Calculated properties

crystal, symmetry, case, method, remark, result, measured
AlGaMn4, Cmmm, -, HSE, -, lowest optical phonon at the zone centre (negative if imaginary) -455.4 cm⁻¹, -
IrBa2O4, I4/mmm, -1.5% strain applied along the [110] axis, GGA-PBEsol, -, lowest optical phonon at the zone centre (negative if imaginary) 91.88 cm⁻¹, -
KRbO2, C2/c, +1.5% strain applied along the [001] axis, HSE, -, lowest optical phonon at the zone centre (negative if imaginary) 62.52 cm⁻¹, -
ZnLaSi, P-6m2, -, r²SCAN, -, lowest optical phonon at the zone centre (negative if imaginary) 112.7 cm⁻¹, -
MoPt2-type Pt2V, -, -, SG4, -, lowest optical phonon at the zone centre (negative if imaginary) 111.6 cm⁻¹, -
Zn4AgInLa6, I4/mmm, -, GGA-PBEsol, -, lowest optical phonon at the zone centre (negative if imaginary) 26.80 cm⁻¹, -
Al2B5N6P, R3m, "+3% biaxial strain in (0001), no Poisson relaxation", PET-OMat-S (machine-learned potential), -, lowest optical phonon at the zone centre (negative if imaginary) 114.2 cm⁻¹, -
InTi3, I4/mmm, -, r²SCAN, -, lowest optical phonon at the zone centre (negative if imaginary) 134.7 cm⁻¹, -
Nb2Hf2CN3, P-3m1, -, SevenNet-0 (machine-learned potential), -, lowest optical phonon at the zone centre (negative if imaginary) 79.21 cm⁻¹, -
MgCo2P2, I4/mmm, -, r²SCAN, -, lowest optical phonon at the zone centre (negative if imaginary) 177.4 cm⁻¹, -
InZr4B2Se, P-6m2, -, GGA-PBEsol, -, lowest optical phonon at the zone centre (negative if imaginary) 70.54 cm⁻¹; resistivity from phonons at 300 K (in the basal plane) 32.80 μΩ cm; resistivity from phonons at 300 K (along c) 208.6 μΩ cm; electrons' mean free path at 300 K 4.148 nm, -
GaAlB2P4, Amm2, -2% biaxial strain in the (001) plane, GGA-PBEsol, -, lowest optical phonon at the zone centre (negative if imaginary) 94.89 cm⁻¹, -
Zn2Mg2S3Te, Amm2, under 1 GPa, PET-OMat-S (machine-learned potential), -, lowest optical phonon at the zone centre (negative if imaginary) 47.09 cm⁻¹, -
Pb2SrBr5Cl, Cm, -, GGA-PBEsol, -, lowest optical phonon at the zone centre (negative if imaginary) 16.17 cm⁻¹; mean electronic relative permittivity 4.296; long-wavelength refractive index (mean over directions) 2.073, -
hcp Cd, P63/mmc, -2.25% strain applied along the [11-20] axis, GGA-PBEsol, -, lowest optical phonon at the zone centre (negative if imaginary) 38.44 cm⁻¹; electron-phonon coupling constant λ 0.450; electrons' mean free path at 300 K 15.88 nm, "unstrained Cd (P63/mmc): electron–phonon coupling constant = 0.4 (empirical, from tunnelling, Tc and specific heat)"
TaAu, P4/nmm, -, EAM (force field), doubtful: it relaxed to a cell whose proportions differ from the given one's by over 8%, lowest optical phonon at the zone centre (negative if imaginary) 44.90 cm⁻¹, -
YGe2TaO8, I-4, -, GGA-PBEsol, -, lowest optical phonon at the zone centre (negative if imaginary) 138.0 cm⁻¹; mean electronic relative permittivity 4.966; mean lattice thermal conductivity at 300 K 6.123 W/(m K); lattice thermal conductivity across the c axis at 300 K 7.009 W/(m K); lattice thermal conductivity along the c axis at 300 K 4.351 W/(m K); mean lattice thermal conductivity at 300 K with a single isotope of each element 6.152 W/(m K), -
Hg4Se3Te, R3m, -, DFT-LDA, -, lowest optical phonon at the zone centre (negative if imaginary) 17.13 cm⁻¹, -
TiCuZnSn, Pmmm, -, vdW-DF-C09, -, lowest optical phonon at the zone centre (negative if imaginary) 92.60 cm⁻¹, -
A15 AuV3, -, -, PET-MAD-S 1.6 (machine-learned potential), -, lowest optical phonon at the zone centre (negative if imaginary) 77.72 cm⁻¹, -
BiIn, P4/nmm, (001) plane strained biaxially by +2.4%, GGA-PBEsol, -, lowest optical phonon at the zone centre (negative if imaginary) 35.01 cm⁻¹, -
MgZrNi2, Fm-3m, +2.25% shear strain between [001] and [110], PET-MAD-S 1.6 (machine-learned potential), -, lowest optical phonon at the zone centre (negative if imaginary) 88.91 cm⁻¹, -
MoO2, P42/mnm, with the lattice vectors of VO2, GGA-PBEsol, -, lowest optical phonon at the zone centre (negative if imaginary) -332.2 cm⁻¹, -
KCl2, I4/mmm, -, GGA-PBEsol, -, lowest optical phonon at the zone centre (negative if imaginary) 33.18 cm⁻¹; mean electronic relative permittivity 3.082; long-wavelength refractive index (mean over directions) 1.755; birefringence (extraordinary less ordinary index) 0.708, -